| Formula | Space group | Case | Functional | Remark | Result |
|---|---|---|---|---|---|
| W4 cluster on a (0001)-oriented α-Al₂O₃ substrate fluorinated to a surface density of 15.3 bridging F/nm² | - | no reaction with the surface | HSE06+D3(BJ)//r2SCAN+rVV10 | the same calculation in r2SCAN+rVV10 missed its lab check; the flat form isn't level | energy of the heaped or upright form less the flat-lying form -0.22 eV |
| underdense amorphous InGaZnO₄ of density 5.53 g/cm³ | - | O atom (bonded to 1 Ga and 2 Zn; 1.70 Å from the defect) at an O vacancy holding two H (charge +2; as one H on metal and a hydroxyl; the missing O was bonded to 2 In and 1 Zn; nearest metals In at 2.1 Å, In at 2.1 Å, Zn at 2.6 Å, Zn at 3.6 Å and Zn at 3.6 Å) | HSE06 on r2SCAN geometries | such values missed their lab check; a learned potential made the glass | quadrupole coupling C_Q of ¹⁷O 3.55 MHz |
| Si(100)-p(2×2) (clean, buckled dimers) | - | O atom (bonded to C, and to Si of the surface; O-C 1.31 Å, O-surface Si 1.83 Å) of intact adsorbed W(CO)6, surface coverage 0.85 nm⁻² | PBEsol ΔSCF on r2SCAN+rVV10 geometries | its lab check passed, but had no case like this; at best metastable, as a reacted form is lower; less sure, as electrons probably drifted into a level that the hole pulls down | core-level O 1s binding energy (from the vacuum level of the adsorbate-free surface, calibrated to one measured line) 537.26 eV |
| interstitial H near the interface of Al2O3 on GaN(0001) | - | 3.7 Å into the amorphous Al2O3 from interface 1, the Ga face, (0001), of GaN against Al2O3, bonded to 1 O at charge +1, bonded to 2 Al at charge -1 | HISS | one site in one model; shallow levels aren't counted; its depth differs with its charge | stable charge with the Fermi level at the VBM of GaN 1 e; stable charge with the Fermi level at the CBM of GaN -1 e |
| low-cristobalite SiO₂(101) carrying 4.9 surface-bound OCH₃ species per nm² | - | aniline adsorbed, 1.63 nm² periodic slab, gas held at 10 Pa | transition-state theory on r2SCAN+rVV10 | not checked against measurements | log10 of the equilibrium fractional coverage by the intact molecule, ignoring reactions (250 °C) -7.5 |
| cyclo[C(CHCH₂)CHCHCHCHCH]* → cyclo[C(CHCH)CHCHCHCHCH]* + H* on Ru(0001) | - | - | RPBE//rev-vdW-DF2 | - | activation barrier from the adsorbed reactant 0.56 eV; energy of the transition state relative to the gas-phase reactant -0.75 eV |
| cristobalite-like GeSe₂ | I-42d, no. 122 | substitutional La on the Ge site (La_Ge) | DD-RSH-CAM | - | distance from the La atom to its nearest neighbour, Se (charge +1) 2.84 Å; displacement of the La atom from the lattice site (charge +1) 2.19 Å; distance from the La atom to its nearest neighbour, Se (charge 0) 2.82 Å; displacement of the La atom from the lattice site (charge 0) 1.69 Å; distance from the La atom to its nearest neighbour, Se (charge -1) 2.83 Å; displacement of the La atom from the lattice site (charge -1) 1.14 Å |
| PH₃ adsorbed on chlorinated m-HfO₂(-111) (2.3 nm⁻² terminal Cl, 6.9 nm⁻² bridging Cl) | - | molecular adsorption, coverage 0.76 nm⁻² | ωB97M-V//r2SCAN+rVV10 | not checked against measurements | adsorption energy (negative if bound) -0.27 eV |
| pristine molybdenum (110) substrate | - | C atom (bonded to O and 2 C, and to Mo of the surface; C-O 1.41 Å, C-C 1.47 to 1.51 Å, C-surface Mo 2.22 Å) of intact adsorbed hexafluoroacetylacetone (enol), surface coverage 0.89 nm⁻² | PBEsol ΔSCF on r2SCAN+rVV10 geometries | not checked against measurements | core-level C 1s binding-energy shift (relative to C bonded to O and 2 C in gaseous Hhfac, 1.23, 1.43 and 1.54 Å from its heavy neighbours, after adding the adsorbate-free surface's work function) -4.04 eV |
| HfN | Fm-3m, no. 225 | Si solute, chemical potentials bounded by the elemental phases or spontaneous vacancy formation, competing compounds not considered | RPBE on r2SCAN geometries | not checked against measurements | equilibrium activation energy of diffusion as an interstitial, from its most stable site (Hf-rich) 7.50 eV; equilibrium activation energy of diffusion as an interstitial, from its most stable site (N-rich) 6.73 eV |
| gas-phase reaction ZrCp2Cl2 + H2O → ZrCp2Cl(OH) + HCl | - | - | transition-state theory on ωB97M(2)//PBE0-D3(BJ) | not checked against measurements; the saddle lies below the separated products; the barrier from the reactants' complex may be much higher | log10 of the rate per molecule in s⁻¹ under 100 Pa of the co-reactant (200 °C) -1.5; log10 of the rate per molecule in s⁻¹ under 100 Pa of the co-reactant (300 °C) -0.9; log10 of the rate per molecule in s⁻¹ under 100 Pa of the co-reactant (400 °C) -0.5 |
| amorphous indium gallium zinc oxide with an atomic ratio of In:Ga:Zn = 1:3:2 | - | Ga atom (neighbours O at 1.78, 1.84, 1.84 and 1.95 Å; nearest metal Zn at 2.95 Å; 4.88 Å from the defect) at an O vacancy (charge +1; the missing O was bonded to 1 In and 2 Ga; nearest metals Ga at 1.8 Å, Ga at 1.9 Å, In at 2.7 Å, Zn at 3.4 Å and In at 3.5 Å) | r2SCAN | not checked against measurements; a learned potential made the glass; this method's Ga and In couplings were 30 to 70% too small in two measured radicals; the isotropic part lacks core polarization; this form is never the stable one in HSE06 | isotropic ⁶⁹Ga hyperfine coupling 24.8 MHz; principal ⁶⁹Ga hyperfine value (smallest in size) 21.6 MHz; principal ⁶⁹Ga hyperfine value (middle in size) 22.3 MHz; principal ⁶⁹Ga hyperfine value (largest in size) 30.4 MHz |
| gas-phase reaction Ti(NEtMe)(OMe)3 → Ti(NHMe)(OMe)3 + C2H4 | - | - | transition-state theory on r2SCAN-D4//PBE0-D3(BJ) | not checked against measurements | log10 of the high-pressure rate constant in s⁻¹ (200 °C) -16.1; log10 of the high-pressure rate constant in s⁻¹ (300 °C) -10.9; log10 of the high-pressure rate constant in s⁻¹ (400 °C) -7.3 |
| gas-phase dissociation EtSH⁺ → C2H5⁺ + SH | - | parent molecule: ethanethiol | ωB97M-V//ωB97X-D3(BJ) | not checked against measurements | dissociation energy at 0 K 1.96 eV |
| non-crystalline Ga-Zn oxide of metal composition Ga:Zn = 1:5 | - | Zn atom (bonded to 4 O; to 5 O without the defect; 2.71 Å from the defect) at an O vacancy holding one H (charge +1; as H on metal; the missing O was bonded to 4 Zn; nearest metals Zn at 1.7 Å, Zn at 2.1 Å, Zn at 2.7 Å, Zn at 2.7 Å and Ga at 3.2 Å) | r2SCAN | not checked against measurements; a learned potential made the glass; without the cell's charged background, about 0.2 eV higher per unit of positive charge; with the core hole its sign may differ | initial-state Zn 1s binding-energy shift (relative to its element's mean in the defect-free film) 0.48 eV; initial-state Zn 1s binding-energy shift (relative to the same atom without the defect) 0.10 eV |
| RuF(OH)₂(H₂O)₃⁺ (aq) | - | octahedrally coordinated, triplet spin state | B3LYP-D4/C-PCM with no outer waters | - | bond length from Ru to F 1.884 Å; bond length from Ru to hydroxide 1.898 Å; shortest bond length from Ru to water 2.094 Å; longest bond length from Ru to water 2.120 Å |
| monoclinic (P21/c) ZrO2 with Be on 3.12% of the cation sites and compensating vacancies on 1.56% of the O sites | - | clamped to the polar phase's (001) plane at -2% biaxial strain, in its own lowest orientation, one quasi-random Zr31BeO63 cell | PBEsol | not checked against measurements | mean static permittivity (at fixed strain) 19.4; static permittivity normal to the film (at fixed strain, with its long axis along the film's normal and its twofold axis in the film's plane) 16.4; mean optical permittivity 5.24; lowest principal static permittivity (at fixed strain) 16.2; middle principal static permittivity (at fixed strain) 20.7; highest principal static permittivity (at fixed strain) 21.2 |
| substitutional nitrogen impurity (N_O) in amorphous In-Ga-Zn-O of composition In:Ga:Zn = 1:1:2 | - | O site, original bond lengths Ga–O 1.90 Å, Zn–O 2.08 and 2.25 Å, In–O 2.09 Å, EF at the CBM, referenced to ½N₂ and ½O₂ | HISS | a learned potential made the glass; not checked against measurements, and a related check on crystals missed; a single hole may be bound too weakly; one site in one model | formation energy (charge 0) 4.90 eV |
| β-Si₃N₄ (0001) surface with NH₂ and NH densities of 6.0 and 6.0 nm⁻², respectively | - | reaction Hf-N-H* + SiH2I2 → Hf-N-SiH2I* + HI (next cycle's ligand exchange; following N-H* + HfCl4 → N-HfCl3* + HCl and then N-HfCl3* + NH3 → N-HfCl2(NH2)* + HCl and then N-HfCl2(NH2)* + NH3 → N-HfCl(NH2)2* + HCl and then N-HfCl(NH2)2* + NH3 → N-Hf(NH2)3* + HCl; the grafted Hf is bonded to one N and two NH2 of the surface), cell cross-section 1.50 nm² parallel to the surface | r2SCAN+rVV10 | - | length of the new Si-N bond in the product 1.68 Å |
| hydrogenated amorphous silicon nitride (SiN:H) with 20% H (modelled as Si44N62H26) | - | reaction Si-H + HBr → Si-Br + H2 of one molecule with one Si-H bond, lowest found in a search over such bonds | PBE0-D3(BJ) on r2SCAN+rVV10 geometries | barely checked against measurements; the glass is a bond-switching model; probably about 0.2 eV too low, to judge by coupled cluster on molecules; the molecule may have easier ways to react | transition-state energy (relative to the free gas and the empty glass) 0.72 eV |
| RhF₆* → RhF₅* + F* on Rh(111) | - | - | r2SCAN+rVV10//rev-vdW-DF2 | the same calculation in rev-vdW-DF2 missed its lab check; the slab's lower magnetic state isn't used | energy of the transition state relative to the gas-phase reactant -4.65 eV |
| an isolated pair of neutral Ne and Y atoms | - | lowest electronic state found, relative to the separate atoms | scalar-relativistic Hartree-Fock | not checked against measurements | interaction energy (1.8 Å apart) 3.076 eV; interaction energy (2 Å apart) 1.507 eV; interaction energy (2.2 Å apart) 0.848 eV; interaction energy (2.4 Å apart) 0.558 eV; interaction energy (2.6 Å apart) 0.396 eV; interaction energy (2.8 Å apart) 0.286 eV |
| gaseous HfMeF2 | - | name: difluoro(methyl)hafnium | ωB97M-V//ωB97X-D3(BJ) | - | Hf 5d share of the orbital emptied by vertical ionization 55 %; Hf 6s share of the orbital emptied by vertical ionization 36 %; share of the orbital emptied by vertical ionization that lies outside the free atoms' occupied shells 8 %; root-mean-square radius of the orbital emptied by vertical ionization 1.6 Å |
| amorphous indium gallium zinc oxide with an atomic ratio of In:Ga:Zn = 1:3:6 | - | Zn atom (neighbours O at 1.96, 2.01, 2.16 and 2.20 Å; H at 1.73 Å; nearest metal Ga at 3.09 Å; 1.73 Å from the defect) at an O vacancy holding one H (charge 0; as H on metal; the missing O was bonded to 1 Ga and 2 Zn; nearest metals Ga at 1.7 Å, Zn at 1.8 Å, Zn at 2.2 Å, Zn at 2.6 Å and Ga at 3.2 Å) | r2SCAN | not checked against measurements; a learned potential made the glass; the isotropic part lacks core polarization; this form is never the stable one in HSE06 | isotropic ⁶⁷Zn hyperfine coupling 38.7 MHz; principal ⁶⁷Zn hyperfine value (smallest in size) 33.4 MHz; principal ⁶⁷Zn hyperfine value (middle in size) 35.2 MHz; principal ⁶⁷Zn hyperfine value (largest in size) 47.5 MHz |